First-principles data

Task: estimate the r2SCAN meta-GGA result for a Zn atom (bonded to 4 O; to 5 O without the defect; 2.28 Å from the defect) at interstitial H (charge +1; as a hydroxyl; nearest metals Zn at 2.3 Å, Zn at 2.4 Å, Zn at 2.8 Å, Zn at 2.8 Å and Zn at 2.8 Å) in a-In-Zn-O (cation ratio In:Zn = 1:5) (remark: not checked against measurements; a learned potential made the glass; without the cell's charged background, about 0.2 eV higher per unit of positive charge; with the core hole its sign may differ).
Answer: initial-state Zn 1s binding-energy shift (relative to its element's mean in the defect-free film) 0.24 eV and initial-state Zn 1s binding-energy shift (relative to the same atom without the defect) 0.33 eV

Task: estimate the r2SCAN meta-GGA result for a Zn atom (neighbours O at 1.95, 1.97, 2.01 and 2.02 Å; nearest metal Zn at 3.01 Å; 2.14 Å from the defect) at an O vacancy (charge +2; the missing O was bonded to 1 In and 2 Zn; nearest metals Zn at 2.0 Å, Zn at 2.1 Å, In at 2.3 Å, Zn at 3.2 Å and In at 3.6 Å) in a-In-Zn-O (cation ratio In:Zn = 5:1) (remark: not checked against measurements; a learned potential made the glass; without the cell's charged background, about 0.2 eV higher per unit of positive charge; with the core hole its sign may differ).
Answer: initial-state Zn 1s binding-energy shift (relative to its element's mean in the defect-free film) 0.55 eV and initial-state Zn 1s binding-energy shift (relative to the same atom without the defect) 0.57 eV

Task: estimate the r2SCAN meta-GGA result for a Zn atom (bonded to 4 O; 3.01 Å from the defect) at interstitial H (charge -1; as H on metal; nearest metals Zn at 1.6 Å, Zn at 2.2 Å, Zn at 2.7 Å, In at 2.8 Å and Zn at 3.0 Å) in a-In-Zn-O (cation ratio In:Zn = 2:1) (remark: not checked against measurements; a learned potential made the glass; usually not the lowest form at this charge; includes a lasting rearrangement of the glass; without the cell's charged background, about 0.2 eV higher per unit of positive charge; with the core hole its sign may differ).
Answer: initial-state Zn 1s binding-energy shift (relative to its element's mean in the defect-free film) -0.03 eV and initial-state Zn 1s binding-energy shift (relative to the same atom without the defect) 0.12 eV

Q: What does r2SCAN meta-GGA give for a Zn atom (bonded to 4 O; 3.11 Å from the defect) at an O vacancy holding two H (charge +2; as one H on metal and a hydroxyl; the missing O was bonded to 1 In, 1 Ga and 1 Zn; nearest metals Ga at 1.7 Å, In at 2.3 Å, Zn at 2.4 Å, In at 3.3 Å and Zn at 3.4 Å) in amorphous 2:1:2 indium-gallium-zinc oxide (remark: not checked against measurements; a learned potential made the glass; without the cell's charged background, about 0.2 eV higher per unit of positive charge; with the core hole its sign may differ)?
A: The initial-state Zn 1s binding-energy shift (relative to its element's mean in the defect-free film) is 0.17 eV and the initial-state Zn 1s binding-energy shift (relative to the same atom without the defect) is 0.05 eV.

Task: estimate the r2SCAN meta-GGA result for a Zn atom (bonded to 4 O and 1 H; to 4 O without the defect; 1.67 Å from the defect) at an O vacancy holding one H (charge +1; as H on metal; the missing O was bonded to 2 Ga and 2 Zn; nearest metals Zn at 1.7 Å, Ga at 1.9 Å, Ga at 2.3 Å, Zn at 2.4 Å and Ga at 3.4 Å) in amorphous 1:3:2 indium-gallium-zinc oxide (remark: not checked against measurements; a learned potential made the glass; without the cell's charged background, about 0.2 eV higher per unit of positive charge; with the core hole its sign may differ).
Answer: initial-state Zn 1s binding-energy shift (relative to its element's mean in the defect-free film) 0.47 eV and initial-state Zn 1s binding-energy shift (relative to the same atom without the defect) 0.47 eV

Q: What does r2SCAN meta-GGA give for a Zn atom (bonded to 4 O; 3.59 Å from the defect) at interstitial H (charge -1; as H on metal; nearest metals Zn at 1.6 Å, Ga at 1.7 Å, Ga at 3.1 Å, Zn at 3.2 Å and Zn at 3.4 Å) in a-Ga-Zn-O (cation ratio Ga:Zn = 1:5) (remark: not checked against measurements; a learned potential made the glass; usually not the lowest form at this charge; without the cell's charged background, about 0.2 eV higher per unit of positive charge; with the core hole its sign may differ)?
A: The initial-state Zn 1s binding-energy shift (relative to its element's mean in the defect-free film) is -0.29 eV and the initial-state Zn 1s binding-energy shift (relative to the same atom without the defect) is 0.01 eV.

Task: estimate the r2SCAN meta-GGA result for a Zn atom (bonded to 4 O; 3.62 Å from the defect) at an O vacancy (charge +2; the missing O was bonded to 4 Zn; nearest metals Zn at 1.5 Å, Zn at 1.9 Å, Zn at 2.8 Å, Zn at 2.9 Å and Zn at 3.0 Å) in a-In-Zn-O (cation ratio In:Zn = 1:3) (remark: not checked against measurements; a learned potential made the glass; includes a lasting rearrangement of the glass; without the cell's charged background, about 0.2 eV higher per unit of positive charge; with the core hole its sign may differ).
Answer: initial-state Zn 1s binding-energy shift (relative to its element's mean in the defect-free film) -0.18 eV and initial-state Zn 1s binding-energy shift (relative to the same atom without the defect) 0.02 eV

Task: estimate the r2SCAN meta-GGA result for a Zn atom (bonded to 3 O and 1 H; to 4 O without the defect; 1.72 Å from the defect) at interstitial H (charge -1; as H on metal; nearest metals Ga at 1.7 Å, Zn at 1.7 Å, Zn at 2.7 Å, Ga at 3.3 Å and Ga at 3.3 Å) in amorphous InGaZnO4 (remark: not checked against measurements; a learned potential made the glass; usually not the lowest form at this charge; includes a lasting rearrangement of the glass; without the cell's charged background, about 0.2 eV higher per unit of positive charge; with the core hole its sign may differ).
Answer: initial-state Zn 1s binding-energy shift (relative to its element's mean in the defect-free film) 0.28 eV and initial-state Zn 1s binding-energy shift (relative to the same atom without the defect) 0.15 eV

Task: estimate the r2SCAN meta-GGA result for a Zn atom (bonded to 4 O; 3.17 Å from the defect) at an O vacancy (charge +2; the missing O was bonded to 2 In and 2 Zn; nearest metals In at 2.2 Å, Zn at 2.5 Å, Zn at 2.5 Å, Zn at 2.9 Å and Zn at 3.2 Å) in amorphous 5:1:6 indium-gallium-zinc oxide (remark: not checked against measurements; a learned potential made the glass; includes a lasting rearrangement of the glass; without the cell's charged background, about 0.2 eV higher per unit of positive charge; with the core hole its sign may differ).
Answer: initial-state Zn 1s binding-energy shift (relative to its element's mean in the defect-free film) -0.08 eV and initial-state Zn 1s binding-energy shift (relative to the same atom without the defect) -0.05 eV

Q: What does r2SCAN meta-GGA give for a Zn atom (bonded to 3 O; to 4 O without the defect; 2.27 Å from the defect) at an O vacancy (charge 0; the missing O was bonded to 2 In, 1 Ga and 1 Zn; nearest metals Ga at 1.6 Å, In at 1.9 Å, Zn at 2.3 Å, In at 2.7 Å and Ga at 3.0 Å) in amorphous 1:1:2 indium-gallium-zinc oxide (remark: not checked against measurements; a learned potential made the glass; includes a lasting rearrangement of the glass; with the core hole its sign may differ)?
A: The initial-state Zn 1s binding-energy shift (relative to its element's mean in the defect-free film) is 1.18 eV and the initial-state Zn 1s binding-energy shift (relative to the same atom without the defect) is 0.79 eV.

Q: What does r2SCAN meta-GGA give for a Zn atom (bonded to 4 O; to 5 O without the defect; 3.27 Å from the defect) at interstitial H (charge -1; as H on metal; nearest metals Zn at 1.6 Å, In at 2.2 Å, Zn at 2.4 Å, In at 3.1 Å and Zn at 3.1 Å) in amorphous In-Zn oxide (In:Zn = 1:2) (remark: not checked against measurements; a learned potential made the glass; usually not the lowest form at this charge; without the cell's charged background, about 0.2 eV higher per unit of positive charge; with the core hole its sign may differ)?
A: The initial-state Zn 1s binding-energy shift (relative to its element's mean in the defect-free film) is 0.45 eV and the initial-state Zn 1s binding-energy shift (relative to the same atom without the defect) is 0.71 eV.

Q: What does r2SCAN meta-GGA give for a Zn atom (bonded to 4 O; 3.07 Å from the defect) at an O vacancy holding one H (charge -1; as H on metal; the missing O was bonded to 1 In, 1 Ga and 2 Zn; nearest metals Zn at 1.6 Å, Zn at 1.8 Å, Ga at 2.2 Å, In at 2.3 Å and Zn at 2.6 Å) in amorphous 1:3:6 indium-gallium-zinc oxide (remark: not checked against measurements; a learned potential made the glass; it may ionize in a larger cell; metals trap two of the electrons, and in HSE06 such forms are almost never as stable as charge +1; without the cell's charged background, about 0.2 eV higher per unit of positive charge; with the core hole its sign may differ)?
A: The initial-state Zn 1s binding-energy shift (relative to its element's mean in the defect-free film) is -0.29 eV and the initial-state Zn 1s binding-energy shift (relative to the same atom without the defect) is -0.02 eV.

Q: What does r2SCAN meta-GGA give for a Zn atom (bonded to 5 O; 3.17 Å from the defect) at two interstitial H from a split H2 (charge 0; as one H on metal and a hydroxyl; the metals nearest to either H are Zn at 1.7 Å, Zn at 1.8 Å, Zn at 2.2 Å, In at 2.6 Å and In at 2.8 Å) in amorphous In-Ga-Zn oxide (In:Ga:Zn = 2:1:3) (remark: not checked against measurements; a learned potential made the glass; with the core hole its sign may differ)?
A: The initial-state Zn 1s binding-energy shift (relative to its element's mean in the defect-free film) is -0.84 eV and the initial-state Zn 1s binding-energy shift (relative to the same atom without the defect) is -0.01 eV.

Q: What does r2SCAN meta-GGA give for a Zn atom (bonded to 4 O; 3.57 Å from the defect) at an O vacancy with one H 2.0 Å away (charge -1; as H on metal; the missing O was bonded to 1 In and 2 Ga; the metals nearest to the vacant site are Ga at 1.5 Å, In at 1.6 Å, Ga at 2.3 Å, Ga at 3.3 Å and Zn at 3.6 Å) in amorphous 1:4:1 indium-gallium-zinc oxide (remark: not checked against measurements; a learned potential made the glass; metals trap two of the electrons, and in HSE06 such forms are almost never as stable as charge +1; without the cell's charged background, about 0.2 eV higher per unit of positive charge; with the core hole its sign may differ)?
A: The initial-state Zn 1s binding-energy shift (relative to its element's mean in the defect-free film) is 0.37 eV and the initial-state Zn 1s binding-energy shift (relative to the same atom without the defect) is -0.09 eV.

Q: What does r2SCAN meta-GGA give for a Zn atom (bonded to 4 O; to 5 O without the defect; 2.83 Å from the defect) at an O vacancy holding two H (charge +2; as one H on metal and a hydroxyl; the missing O was bonded to 2 Ga and 1 Zn; nearest metals Ga at 1.7 Å, Zn at 2.0 Å, Ga at 2.5 Å, Zn at 2.9 Å and Ga at 3.1 Å) in a-Ga-Zn-O (cation ratio Ga:Zn = 2:1) (remark: not checked against measurements; a learned potential made the glass; includes a lasting rearrangement of the glass; without the cell's charged background, about 0.2 eV higher per unit of positive charge; with the core hole its sign may differ)?
A: The initial-state Zn 1s binding-energy shift (relative to its element's mean in the defect-free film) is 0.31 eV and the initial-state Zn 1s binding-energy shift (relative to the same atom without the defect) is 0.43 eV.

Task: estimate the r2SCAN meta-GGA result for a Zn atom (bonded to 4 O; 3.77 Å from the defect) at an O vacancy (charge 0; the missing O was bonded to 3 In; nearest metals In at 2.0 Å, In at 2.3 Å, In at 2.6 Å, Zn at 3.2 Å and Zn at 3.3 Å) in a-In-Zn-O (cation ratio In:Zn = 1:1) (remark: not checked against measurements; a learned potential made the glass; it may ionize in a larger cell; with the core hole its sign may differ).
Answer: initial-state Zn 1s binding-energy shift (relative to its element's mean in the defect-free film) 0.17 eV and initial-state Zn 1s binding-energy shift (relative to the same atom without the defect) 0.00 eV

Task: estimate the r2SCAN meta-GGA result for a Zn atom (bonded to 4 O; 2.55 Å from the defect) at interstitial H (charge +1; as a hydroxyl; nearest metals Zn at 2.2 Å, Ga at 2.5 Å, Zn at 2.5 Å, Zn at 2.9 Å and Ga at 3.0 Å) in a-Ga-Zn-O (cation ratio Ga:Zn = 1:2) (remark: not checked against measurements; a learned potential made the glass; without the cell's charged background, about 0.2 eV higher per unit of positive charge; with the core hole its sign may differ).
Answer: initial-state Zn 1s binding-energy shift (relative to its element's mean in the defect-free film) 0.34 eV and initial-state Zn 1s binding-energy shift (relative to the same atom without the defect) 0.46 eV

Task: estimate the r2SCAN meta-GGA result for a Zn atom (bonded to 5 O; 3.86 Å from the defect) at an O vacancy (charge +2; the missing O was bonded to 1 In and 2 Ga; nearest metals Ga at 1.7 Å, In at 2.4 Å, Ga at 2.9 Å, Ga at 3.0 Å and In at 3.4 Å) in amorphous 3:2:1 indium-gallium-zinc oxide (remark: not checked against measurements; a learned potential made the glass; includes a lasting rearrangement of the glass; without the cell's charged background, about 0.2 eV higher per unit of positive charge; with the core hole its sign may differ).
Answer: initial-state Zn 1s binding-energy shift (relative to its element's mean in the defect-free film) 0.21 eV and initial-state Zn 1s binding-energy shift (relative to the same atom without the defect) 0.30 eV

Task: estimate the r2SCAN meta-GGA result for a Zn atom (bonded to 4 O and 1 H; to 5 O without the defect; 2.03 Å from the defect) at an O vacancy holding one H (charge +1; as H on metal; the missing O was bonded to 2 Ga and 1 Zn; nearest metals Ga at 1.7 Å, Zn at 2.0 Å, Ga at 2.5 Å, Ga at 2.8 Å and Ga at 3.2 Å) in a-Ga-Zn-O (cation ratio Ga:Zn = 5:1) (remark: not checked against measurements; a learned potential made the glass; without the cell's charged background, about 0.2 eV higher per unit of positive charge; with the core hole its sign may differ).
Answer: initial-state Zn 1s binding-energy shift (relative to its element's mean in the defect-free film) 0.60 eV and initial-state Zn 1s binding-energy shift (relative to the same atom without the defect) 0.67 eV

Task: estimate the r2SCAN meta-GGA result for a Zn atom (bonded to 4 O; 3.74 Å from the defect) at interstitial H (charge -1; as a hydroxyl; nearest metals Zn at 2.4 Å, Zn at 2.5 Å, Ga at 2.6 Å, Ga at 2.8 Å and Zn at 3.0 Å) in amorphous Ga-Zn oxide (Ga:Zn = 1:1) (remark: not checked against measurements; a learned potential made the glass; metals trap two of the electrons; includes a lasting rearrangement of the glass; without the cell's charged background, about 0.2 eV higher per unit of positive charge; with the core hole its sign may differ).
Answer: initial-state Zn 1s binding-energy shift (relative to its element's mean in the defect-free film) -0.39 eV and initial-state Zn 1s binding-energy shift (relative to the same atom without the defect) -0.09 eV

Q: What does r2SCAN meta-GGA give for a Zn atom (bonded to 4 O; 3.50 Å from the defect) at an O vacancy holding two H (charge +2; as one H on metal and a hydroxyl; the missing O was bonded to 3 In; nearest metals In at 2.1 Å, In at 2.1 Å, In at 2.2 Å, In at 3.0 Å and In at 3.5 Å) in amorphous In-Ga-Zn oxide (In:Ga:Zn = 4:1:1) (remark: not checked against measurements; a learned potential made the glass; the structure isn't a minimum in HSE06; without the cell's charged background, about 0.2 eV higher per unit of positive charge; with the core hole its sign may differ)?
A: The initial-state Zn 1s binding-energy shift (relative to its element's mean in the defect-free film) is 0.14 eV and the initial-state Zn 1s binding-energy shift (relative to the same atom without the defect) is 0.02 eV.

Task: estimate the r2SCAN meta-GGA result for a Zn atom (bonded to 4 O; 1.75 Å from the defect) at an O vacancy with one H 4.2 Å away (charge -1; as H on metal; the missing O was bonded to 2 In and 2 Ga; the metals nearest to the vacant site are In at 1.6 Å, Zn at 1.8 Å, Ga at 1.9 Å, Ga at 3.1 Å and Ga at 3.6 Å) in amorphous 2:3:1 indium-gallium-zinc oxide (remark: not checked against measurements; a learned potential made the glass; it may ionize in a larger cell; metals trap two of the electrons, and in HSE06 such forms are almost never as stable as charge +1; without the cell's charged background, about 0.2 eV higher per unit of positive charge; with the core hole its sign may differ).
Answer: initial-state Zn 1s binding-energy shift (relative to its element's mean in the defect-free film) 0.26 eV and initial-state Zn 1s binding-energy shift (relative to the same atom without the defect) 0.40 eV

Q: What does r2SCAN meta-GGA give for a Zn atom (bonded to 3 O; to 4 O without the defect; 2.60 Å from the defect) at interstitial H (charge -1; as H on metal; nearest metals Ga at 1.6 Å, Zn at 2.2 Å, Zn at 2.6 Å, Ga at 3.1 Å and Ga at 3.2 Å) in amorphous 1:2:1 indium-gallium-zinc oxide (remark: not checked against measurements; a learned potential made the glass; usually not the lowest form at this charge; includes a lasting rearrangement of the glass; without the cell's charged background, about 0.2 eV higher per unit of positive charge; with the core hole its sign may differ)?
A: The initial-state Zn 1s binding-energy shift (relative to its element's mean in the defect-free film) is 0.33 eV and the initial-state Zn 1s binding-energy shift (relative to the same atom without the defect) is 0.23 eV.